{"compound": "tetragonal Ca4MgAg", "space_group": "P4/mmm, #123", "system": "Au at the Ag position, 1 of 4 replaced", "method": "r2SCAN", "unit-cell parameter a [Å]": 3.774, "c lattice constant [Å]": 13.79, "⟨dNN⟩ (dopant site, 8-fold coordination) [Å]": 3.162, "volumetric strain based on volume per atom [%]": -0.726}
{"compound": "tetragonal Ba3Ni2O6", "space_group": "I4/mmm, #139", "system": "(101) surface, slab thickness = 3.8 Å", "method": "PBEsol+SOC", "remark": "doubtful: it includes the strain energy of another functional's geometry", "γ_surf [J m-2]": 0.72}
{"compound": "rhombohedral Hf5N4", "space_group": "R-3m, #166", "system": "(10-11) surface, slab thickness = 8.2 Å", "method": "TM", "workfunction [eV]": 3.93}
{"compound": "rhombohedral AgCu", "space_group": "R-3m, #166", "method": "r2SCAN", "density of states N(E) averaged over approximately EF ± 0.4 eV [states/eV per atom]": 0.288}
{"compound": "Pd3In2Sb", "system": "(110) film, about 12 Å thick, orientation given in the ordered crystal's axes, with cadmium in place of the outermost indium", "method": "optB88-vdW", "density of states N(E) averaged over approximately EF ± 0.2 eV [states/eV per atom]": 0.345}
{"compound": "monoclinic Ti2Mo2Se7Te", "space_group": "Pm, #6", "method": "LDA", "calculated electronic band gap [eV]": 0.00}
{"compound": "YGa3Al2", "space_group": "P-3m1", "system": "(10-10) surface, 7.8 Å film", "method": "MS0", "remark": "doubtful: it includes the strain energy of another functional's geometry", "γ_surf [J m-2]": 1.13}
{"compound": "B19 WIr", "space_group": "Pmma, #51", "method": "r2SCAN", "density of states N(E) averaged over approximately EF ± 0.2 eV [states/eV per atom]": 0.592, "average vF [10⁵ m/s]": 6.000}
{"compound": "tetragonal Zr4MoIr3", "space_group": "I4/mmm, #139", "method": "LDA", "density of states N(E) averaged over approximately EF ± 0.4 eV [states/eV per atom]": 0.528}
{"compound": "cubic Ti3AuC", "space_group": "Pm-3m, #221", "system": "Mg at the Ti position, 1 of 21 replaced", "method": "PET-OMat-S (machine-learned potential)", "ΔE_sub [eV]": 1.35}
{"compound": "orthorhombic GeO2", "space_group": "Ama2, #40", "system": "Se at the O position (site 2 of 3), 1 of 24 replaced", "method": "LDA", "remark": "doubtful: it includes the strain energy of another functional's geometry", "ΔE_sub [eV]": 2.77}
{"compound": "tetragonal Sc4BiSe3", "space_group": "I4/mmm, #139", "method": "PET-OMat-S (machine-learned potential)", "V/N [A^3/atom]": 22.4}
{"compound": "MgCdZn3Te5", "space_group": "Imm2", "system": "(100) surface, 8.8 Å film", "method": "WC", "calculated electronic band gap [eV]": 1.91}
{"compound": "orthorhombic Ti2ZnO", "space_group": "Cmcm, #63", "system": "(001) surface, slab thickness = 10.3 Å", "method": "PBEsol", "γ_surf [J m-2]": 1.54}
{"compound": "triclinic Ta2W2S7Te", "space_group": "P1, #1", "system": "vanadium at the Ta position (4-fold site), 1 of 4 replaced", "method": "rVV10", "remark": "doubtful: it relaxed to a cell whose proportions differ from the given one's by over 8%", "density of states N(E) averaged over approximately EF ± 0.4 eV [states/eV per atom]": 0.500, "M_tot per cell [μB]": 0.000, "largest local magnetic moment (spin contribution) [μB]": 0.000}
{"compound": "orthorhombic Ru3CuAl8", "space_group": "Immm, #71", "system": "(010) surface, slab thickness = 4.2 Å", "method": "HSE06", "remark": "doubtful", "workfunction [eV]": 3.69}
{"compound": "orthorhombic HfSi2C3", "space_group": "Imm2, #44", "system": "Lu at the Hf position, 1 of 9 replaced", "method": "SevenNet-l3i5 (machine-learned potential)", "ΔE_sub [eV]": 0.50}
{"compound": "Ba2Rh", "space_group": "P-3m1", "system": "(11-20) surface, 8.8 Å film", "method": "r2SCAN", "average nearest-neighbour interatomic distance [Å]": 2.800, "separation of the film's two opposite outermost atomic planes [Å]": 6.958, "shortest nearest-neighbor distance [Å]": 2.662}
{"compound": "In4La2PtLi", "space_group": "Pm", "method": "r2SCAN", "V/N [A^3/atom]": 24.2}
{"compound": "orthorhombic In5Bi2Te", "space_group": "Fmm2, #42", "system": "neutral In vacancy (next to 4 In and 1 Te), calculated in a cell of 32 atoms", "method": "PBEsol", "density of states N(E) averaged over approximately EF ± 0.4 eV [states/eV per atom]": 0.417}
{"compound": "tetragonal NbPd6Cu", "space_group": "P4/mmm, #123", "system": "Fe at the Cu position, 1 of 4 replaced", "method": "PBEsol", "density of states N(E) averaged over approximately EF ± 0.4 eV [states/eV per atom]": 0.710, "spin polarization near EF [%]": -4.28, "M_tot per cell [μB]": 4.155, "largest local magnetic moment (spin contribution) [μB]": 3.379}
{"compound": "hexagonal Ca3Ag3AsP2", "space_group": "P-6, #174", "method": "MACE-MPA-0+D3(BJ) (machine-learned potential)", "polycrystalline shear modulus in the Voigt-Reuss-Hill approximation [GPa]": 43.09, "VRH Young's modulus [GPa]": 109.0, "highest Γ-point phonon frequency of the simulation cell [cm-1]": 255.1, "formation energy referenced to the P-62m phases of CaAgAs and CaAgP [meV atom⁻¹]": 4.938, "isotropic Poisson ratio (VRH)": 0.265, "longitudinal wave velocity of the polycrystalline aggregate [km/s]": 4.988}
{"compound": "Hf4SbAs2P", "space_group": "P-6m2", "system": "Ga substituting for Sb, 1 in 4", "method": "r²SCAN+D3(BJ)+SOC", "density of states N(E) averaged over approximately EF ± 0.4 eV [states/eV per atom]": 0.336}
{"compound": "SrRh2Zn2", "space_group": "I4/mmm", "system": "(100) surface, 8.5 Å film", "method": "HSE06", "density of states N(E) averaged over approximately EF ± 0.2 eV [states/eV per atom]": 0.384}
{"compound": "orthorhombic Ca2Zn3GaGe4", "space_group": "C222, #21", "system": "Bi at the Ge position (site 1 of 3), 1 of 12 replaced", "method": "SG4", "density of states N(E) averaged over approximately EF ± 0.4 eV [states/eV per atom]": 0.238}
{"compound": "W2S3Te", "space_group": "C2/m", "system": "sheet, 2 layers", "method": "rev-vdW-DF2", "ionization potential [eV]": 4.52}
{"compound": "β-Mn-type Mo3Al2C", "method": "PBEsol+DMFT", "largest long-lived d-shell local moment in the paramagnetic state [μB]": 0.150, "maximum equal-time d-shell moment [μB]": 1.752}
{"compound": "rhombohedral LaAlO3", "space_group": "R-3c", "system": "Ni substituting for Al, 7.14% Ni", "method": "vdW-DF2", "remark": "doubtful", "calculated largest Eg near the Fermi energy [eV]": 1.913, "experimental value": "undoped LaAlO3 (perovskite, R-3c): band gap = 5.6 eV"}
{"compound": "RuAl2", "space_group": "Fddd", "system": "(001) surface, 6.6 Å film", "method": "rSCAN", "workfunction [eV]": 4.55}
{"compound": "orthorhombic Eu2Zn4SiGe3", "space_group": "Amm2, #38", "method": "PBEsol", "calculated density [g/cm^3]": 7.289, "average nearest-neighbour interatomic distance [Å]": 2.611, "unit-cell parameter a [Å]": 5.930, "b [Å]": 5.935, "c lattice constant [Å]": 10.51, "mean Si–neighbor distance (5 nearest neighbors) [Å]": 2.464}
{"compound": "monoclinic MnGeCl4", "space_group": "C2/m, #12", "system": "sheet, N = 2 layers", "method": "PBEsol+SOC", "largest local magnetic moment (spin contribution) [μB]": 4.425, "maximum absolute local orbital moment [μB]": 0.003}
{"compound": "Cs2SrZn2S4", "space_group": "C2/m", "system": "(010) surface, 8.1 Å film", "method": "HSE06", "average nearest-neighbour interatomic distance [Å]": 2.580, "separation of the film's two opposite outermost atomic planes [Å]": 6.478, "shortest nearest-neighbor distance [Å]": 2.156}